First-principles data

## In2Ga2AlAs2P3 [Cm]
DFT (PBEsol) results
mean distance from P to its 4 nearest neighbours: 2.437 Å
mean distance from As to its 4 nearest neighbours: 2.525 Å

## thortveitite-type manganese pyrophosphate [C2/m]
DFT (PBEsol) results
remark: not the ground state
mean distance from P to its 4 nearest neighbours: 1.547 Å

## Cd2Sn2AsP3 [C2]
DFT (r2SCAN) results
mean distance from P to its 4 nearest neighbours: 2.554 Å
mean distance from As to its 4 nearest neighbours: 2.631 Å

## Al4P2NAs [Pm]
DFT (PBE) results
mean distance from P to its 4 nearest neighbours: 2.357 Å
mean distance from N to its 4 nearest neighbours: 2.071 Å

## Al4AsP3 [Pm]
DFT (PBE) results
mean distance from P to its 4 nearest neighbours: 2.384 Å
mean distance from As to its 4 nearest neighbours: 2.442 Å

## H5AsP2O10 [P-1]
r²SCAN+D3(BJ) results
mean distance from P to its 4 nearest neighbours: 1.536 Å

## Al5AsP2Sb2 [P1]
DFT (PBE) results
mean distance from P to its 4 nearest neighbours: 2.411 Å

## InGa2Al3As4P2 [P1]
DFT (PBEsol) results
mean distance from P to its 4 nearest neighbours: 2.420 Å

## Be2Si2AsP3 [Pm]
DFT (PBEsol) results
mean distance from P to its 4 nearest neighbours: 2.244 Å
mean distance from As to its 4 nearest neighbours: 2.218 Å

## Ga2Al2NP3 [Pm]
DFT (PBE) results
mean distance from P to its 4 nearest neighbours: 2.351 Å

## Li6AsPO8 [Pm]
DFT (PBEsol) results
mean distance from P to its 4 nearest neighbours: 1.556 Å

## Ga5AlP2NAs3 [Pm]
DFT (PBEsol) results
mean distance from P to its 4 nearest neighbours: 2.362 Å
mean distance from N to its 4 nearest neighbours: 2.096 Å

## In4Al2N4AsP [Cm]
DFT (r2SCAN) results
mean distance from P to its 4 nearest neighbours: 2.393 Å
mean distance from As to its 4 nearest neighbours: 2.416 Å

## In2Al2SbPAs2 [Pm]
DFT (r2SCAN) results
mean distance from P to its 4 nearest neighbours: 2.524 Å
mean distance from Sb to its 4 nearest neighbours: 2.733 Å

## Ga3AlAsP2Sb [Cm]
DFT (PBE) results
mean distance from P to its 4 nearest neighbours: 2.434 Å

## In2Ga4As5P [Cm]
DFT (r2SCAN) results
mean distance from P to its 4 nearest neighbours: 2.440 Å
mean distance from As to its 4 nearest neighbours: 2.517 Å

## In3Ga2Al3P8 [Cm]
DFT (PBEsol) results
mean distance from P to its 4 nearest neighbours: 2.432 Å

## Al6SbP2As3 [Cm]
DFT (PBE) results
mean distance from P to its 4 nearest neighbours: 2.408 Å
mean distance from Sb to its 4 nearest neighbours: 2.643 Å

## Au4Pb2AsP2Sb [Cm]
DFT (PBEsol) results
mean distance from P to its 4 nearest neighbours: 2.352 Å
mean distance from As to its 4 nearest neighbours: 2.383 Å

## Al6As2PSb3 [Pmm2]
DFT (PBEsol) results
mean distance from P to its 4 nearest neighbours: 2.424 Å

## GaAl3As2P2 [Pm]
DFT (PBEsol) results
mean distance from P to its 4 nearest neighbours: 2.388 Å

## Ga3Al2As4P [Cm]
DFT (LDA) results
mean distance from P to its 4 nearest neighbours: 2.362 Å
mean distance from As to its 4 nearest neighbours: 2.432 Å

## B3P2N [Cmc21]
DFT (PBE) results
mean distance from P to its 4 nearest neighbours: 1.970 Å